Simulation summary

With binary-encounter-Bethe (BEB) theory on Hartree-Fock orbitals with an ωB97M-V threshold, we obtain for gaseous Ni(OH)2 (name: dihydroxonickel) (remark: not checked against measurements) a total electron-impact ionization cross section at 12 eV of 0.0239 Å².
Calculations on gaseous TaCl2Br3 (name: tribromodichlorotantalum) with binary-encounter-Bethe (BEB) theory on G0W0 levels//ωB97X-D3(BJ) (remark: not checked against measurements) yield a total electron-impact ionization cross section at 12 eV of 0.822 Å², a total electron-impact ionization cross section at 15 eV of 4.44 Å², a total electron-impact ionization cross section at 20 eV of 10.7 Å², a total electron-impact ionization cross section at 30 eV of 18.2 Å², a total electron-impact ionization cross section at 50 eV of 23.3 Å² and a total electron-impact ionization cross section at 70 eV of 23.8 Å².
Calculations on gaseous MoO2Cl(OMe) (name: chloro(methoxo)dioxomolybdenum) with binary-encounter-Bethe (BEB) theory on G0W0 levels//ωB97X-D3(BJ) (remark: not checked against measurements) yield a total electron-impact ionization cross section at 12 eV of 0.0376 Å², a total electron-impact ionization cross section at 15 eV of 1.28 Å², a total electron-impact ionization cross section at 20 eV of 4.41 Å², a total electron-impact ionization cross section at 30 eV of 9.10 Å², a total electron-impact ionization cross section at 50 eV of 13.4 Å² and a total electron-impact ionization cross section at 70 eV of 14.7 Å².
Calculations on gaseous SiF4(thf) (name: tetrafluoro(tetrahydrofuran)silicon) with binary-encounter-Bethe (BEB) theory on G0W0 levels//ωB97X-D3(BJ) (remark: not checked against measurements) yield a total electron-impact ionization cross section at 12 eV of 0.0444 Å², a total electron-impact ionization cross section at 15 eV of 0.746 Å², a total electron-impact ionization cross section at 20 eV of 3.75 Å², a total electron-impact ionization cross section at 30 eV of 9.77 Å², a total electron-impact ionization cross section at 50 eV of 15.8 Å² and a total electron-impact ionization cross section at 70 eV of 17.9 Å².
Calculations on gaseous ReO2F2 (name: difluorodioxorhenium) with binary-encounter-Bethe (BEB) theory on G0W0 levels//ωB97X-D3(BJ) (remark: not checked against measurements) yield a total electron-impact ionization cross section at 12 eV of 0.0744 Å², a total electron-impact ionization cross section at 15 eV of 0.335 Å², a total electron-impact ionization cross section at 20 eV of 1.89 Å², a total electron-impact ionization cross section at 30 eV of 4.78 Å², a total electron-impact ionization cross section at 50 eV of 7.78 Å² and a total electron-impact ionization cross section at 70 eV of 8.96 Å².
Calculations on gaseous HI (name: hydrogen iodide) with binary-encounter-Bethe (BEB) theory on G0W0 levels//ωB97X-D3(BJ) (remark: not checked against measurements) yield a total electron-impact ionization cross section at 12 eV of 0.562 Å², a total electron-impact ionization cross section at 15 eV of 1.65 Å², a total electron-impact ionization cross section at 20 eV of 3.22 Å², a total electron-impact ionization cross section at 30 eV of 5.00 Å², a total electron-impact ionization cross section at 50 eV of 5.93 Å² and a total electron-impact ionization cross section at 70 eV of 5.81 Å².
With binary-encounter-Bethe (BEB) theory on G0W0 levels//ωB97X-D3(BJ), we obtain for gaseous RuO3F (name: fluorotrioxoruthenium) (remark: not checked against measurements) a total electron-impact ionization cross section at 12 eV of 0.0363 Å², a total electron-impact ionization cross section at 15 eV of 0.449 Å², a total electron-impact ionization cross section at 20 eV of 2.13 Å², a total electron-impact ionization cross section at 30 eV of 5.12 Å², a total electron-impact ionization cross section at 50 eV of 8.22 Å² and a total electron-impact ionization cross section at 70 eV of 9.40 Å².
Calculations on gaseous WH2Cl4 (name: tetrachlorodihydridotungsten) with binary-encounter-Bethe (BEB) theory on G0W0 levels//ωB97X-D3(BJ) (remark: not checked against measurements) yield a total electron-impact ionization cross section at 12 eV of 0.314 Å², a total electron-impact ionization cross section at 15 eV of 2.66 Å², a total electron-impact ionization cross section at 20 eV of 7.70 Å², a total electron-impact ionization cross section at 30 eV of 14.1 Å², a total electron-impact ionization cross section at 50 eV of 18.8 Å² and a total electron-impact ionization cross section at 70 eV of 19.5 Å².
With binary-encounter-Bethe (BEB) theory on G0W0 levels//ωB97X-D3(BJ), we obtain for gaseous CF3Br (name: bromotrifluoromethane) (remark: not checked against measurements) a total electron-impact ionization cross section at 12 eV of 0.0176 Å², a total electron-impact ionization cross section at 15 eV of 0.669 Å², a total electron-impact ionization cross section at 20 eV of 2.05 Å², a total electron-impact ionization cross section at 30 eV of 4.68 Å², a total electron-impact ionization cross section at 50 eV of 7.34 Å² and a total electron-impact ionization cross section at 70 eV of 8.28 Å².
With binary-encounter-Bethe (BEB) theory on G0W0 levels//ωB97X-D3(BJ), we obtain for gaseous TeO2Cl (name: chlorodioxotellurium) (remark: not checked against measurements) a total electron-impact ionization cross section at 12 eV of 0.121 Å², a total electron-impact ionization cross section at 15 eV of 1.18 Å², a total electron-impact ionization cross section at 20 eV of 3.53 Å², a total electron-impact ionization cross section at 30 eV of 6.83 Å², a total electron-impact ionization cross section at 50 eV of 9.75 Å² and a total electron-impact ionization cross section at 70 eV of 10.5 Å².
With binary-encounter-Bethe (BEB) theory on G0W0 levels//ωB97X-D3(BJ), we obtain for gaseous Si(O)MeCl (name: chloro(methyl)oxosilicon) (remark: not checked against measurements) a total electron-impact ionization cross section at 12 eV of 0.125 Å², a total electron-impact ionization cross section at 15 eV of 1.07 Å², a total electron-impact ionization cross section at 20 eV of 3.52 Å², a total electron-impact ionization cross section at 30 eV of 7.06 Å², a total electron-impact ionization cross section at 50 eV of 10.0 Å² and a total electron-impact ionization cross section at 70 eV of 10.7 Å².
Calculations on gaseous B(SiMe3)Cl2 (name: dichloro(trimethylsilyl)borane) with binary-encounter-Bethe (BEB) theory on G0W0 levels//ωB97X-D3(BJ) (remark: not checked against measurements) yield a total electron-impact ionization cross section at 12 eV of 0.515 Å², a total electron-impact ionization cross section at 15 eV of 2.79 Å², a total electron-impact ionization cross section at 20 eV of 8.19 Å², a total electron-impact ionization cross section at 30 eV of 15.5 Å², a total electron-impact ionization cross section at 50 eV of 20.9 Å² and a total electron-impact ionization cross section at 70 eV of 21.7 Å².
With binary-encounter-Bethe (BEB) theory on G0W0 levels//ωB97X-D3(BJ), we obtain for gaseous AlCl3(py) (name: trichloro(pyridine)aluminium) (remark: not checked against measurements) a total electron-impact ionization cross section at 12 eV of 0.583 Å², a total electron-impact ionization cross section at 15 eV of 3.80 Å², a total electron-impact ionization cross section at 20 eV of 9.59 Å², a total electron-impact ionization cross section at 30 eV of 17.8 Å², a total electron-impact ionization cross section at 50 eV of 24.3 Å² and a total electron-impact ionization cross section at 70 eV of 25.5 Å².
Calculations on gaseous YCl3(py) (name: trichloro(pyridine)yttrium) with binary-encounter-Bethe (BEB) theory on Hartree-Fock orbitals with an ωB97M-V threshold (remark: not checked against measurements) yield a total electron-impact ionization cross section at 12 eV of 0.374 Å², a total electron-impact ionization cross section at 15 eV of 3.58 Å², a total electron-impact ionization cross section at 20 eV of 8.97 Å², a total electron-impact ionization cross section at 30 eV of 16.5 Å², a total electron-impact ionization cross section at 50 eV of 22.8 Å² and a total electron-impact ionization cross section at 70 eV of 24.2 Å².
With binary-encounter-Bethe (BEB) theory on G0W0 levels//ωB97X-D3(BJ), we obtain for gaseous NiCl(NH2) (name: amidochloronickel) (remark: not checked against measurements) a total electron-impact ionization cross section at 12 eV of 0.357 Å², a total electron-impact ionization cross section at 15 eV of 1.50 Å², a total electron-impact ionization cross section at 20 eV of 3.39 Å², a total electron-impact ionization cross section at 30 eV of 6.07 Å², a total electron-impact ionization cross section at 50 eV of 8.54 Å² and a total electron-impact ionization cross section at 70 eV of 9.28 Å².
With binary-encounter-Bethe (BEB) theory on G0W0 levels//ωB97X-D3(BJ), we obtain for gaseous NbCl4(OSiMe3) (name: tetrachloro(trimethylsiloxo)niobium) (remark: not checked against measurements) a total electron-impact ionization cross section at 12 eV of 0.585 Å², a total electron-impact ionization cross section at 15 eV of 4.20 Å², a total electron-impact ionization cross section at 20 eV of 12.1 Å², a total electron-impact ionization cross section at 30 eV of 22.6 Å², a total electron-impact ionization cross section at 50 eV of 30.8 Å² and a total electron-impact ionization cross section at 70 eV of 32.3 Å².
With binary-encounter-Bethe (BEB) theory on Hartree-Fock orbitals with an ωB97M-V threshold, we obtain for gaseous BCl2(OiPr) (name: dichloro(isopropoxy)borane) (remark: not checked against measurements) a total electron-impact ionization cross section at 12 eV of 0.0855 Å².
With binary-encounter-Bethe (BEB) theory on G0W0 levels//ωB97X-D3(BJ), we obtain for gaseous SiF4(NMe3) (name: tetrafluoro(trimethylamine)silicon) (remark: not checked against measurements) a total electron-impact ionization cross section at 12 eV of 0.0237 Å², a total electron-impact ionization cross section at 15 eV of 0.422 Å², a total electron-impact ionization cross section at 20 eV of 3.29 Å², a total electron-impact ionization cross section at 30 eV of 8.93 Å², a total electron-impact ionization cross section at 50 eV of 14.6 Å² and a total electron-impact ionization cross section at 70 eV of 16.6 Å².
With binary-encounter-Bethe (BEB) theory on G0W0 levels//ωB97X-D3(BJ), we obtain for gaseous GeMe2(OMe)2 (name: dimethoxydimethylgermane) (remark: not checked against measurements) a total electron-impact ionization cross section at 12 eV of 0.501 Å², a total electron-impact ionization cross section at 15 eV of 2.04 Å², a total electron-impact ionization cross section at 20 eV of 6.32 Å², a total electron-impact ionization cross section at 30 eV of 12.6 Å², a total electron-impact ionization cross section at 50 eV of 18.0 Å² and a total electron-impact ionization cross section at 70 eV of 19.3 Å².
Calculations on gaseous Mn(OAc)2 (name: bis(acetato)manganese) with binary-encounter-Bethe (BEB) theory on G0W0 levels//ωB97X-D3(BJ) (remark: not checked against measurements) yield a total electron-impact ionization cross section at 12 eV of 0.275 Å², a total electron-impact ionization cross section at 15 eV of 1.60 Å², a total electron-impact ionization cross section at 20 eV of 5.19 Å², a total electron-impact ionization cross section at 30 eV of 11.0 Å², a total electron-impact ionization cross section at 50 eV of 16.6 Å² and a total electron-impact ionization cross section at 70 eV of 18.5 Å².
Calculations on gaseous CH2(SiCl3)2 (name: bis(trichlorosilyl)methane) with binary-encounter-Bethe (BEB) theory on G0W0 levels//ωB97X-D3(BJ) (remark: not checked against measurements) yield a total electron-impact ionization cross section at 12 eV of 0.0415 Å², a total electron-impact ionization cross section at 15 eV of 2.95 Å², a total electron-impact ionization cross section at 20 eV of 9.83 Å², a total electron-impact ionization cross section at 30 eV of 19.2 Å², a total electron-impact ionization cross section at 50 eV of 26.5 Å² and a total electron-impact ionization cross section at 70 eV of 27.7 Å².
Calculations on gaseous NbCl5(C2H4) (name: pentachloro(ethylene)niobium) with binary-encounter-Bethe (BEB) theory on G0W0 levels//ωB97X-D3(BJ) (remark: not checked against measurements) yield a total electron-impact ionization cross section at 12 eV of 0.540 Å², a total electron-impact ionization cross section at 15 eV of 3.94 Å², a total electron-impact ionization cross section at 20 eV of 10.7 Å², a total electron-impact ionization cross section at 30 eV of 19.5 Å², a total electron-impact ionization cross section at 50 eV of 26.3 Å² and a total electron-impact ionization cross section at 70 eV of 27.3 Å².
With binary-encounter-Bethe (BEB) theory on G0W0 levels//ωB97X-D3(BJ), we obtain for gaseous RuF2(CO)2 (name: dicarbonyldifluororuthenium) (remark: not checked against measurements; a ground state's spin is unsure) a total electron-impact ionization cross section at 12 eV of 0.241 Å², a total electron-impact ionization cross section at 15 eV of 1.00 Å², a total electron-impact ionization cross section at 20 eV of 3.22 Å², a total electron-impact ionization cross section at 30 eV of 7.32 Å², a total electron-impact ionization cross section at 50 eV of 11.3 Å² and a total electron-impact ionization cross section at 70 eV of 12.8 Å².
Calculations on gaseous PH2(CF3) (name: (trifluoromethyl)phosphine) with binary-encounter-Bethe (BEB) theory on G0W0 levels//ωB97X-D3(BJ) (remark: not checked against measurements) yield a total electron-impact ionization cross section at 12 eV of 0.0936 Å², a total electron-impact ionization cross section at 15 eV of 0.555 Å², a total electron-impact ionization cross section at 20 eV of 1.98 Å², a total electron-impact ionization cross section at 30 eV of 4.79 Å², a total electron-impact ionization cross section at 50 eV of 7.56 Å² and a total electron-impact ionization cross section at 70 eV of 8.54 Å².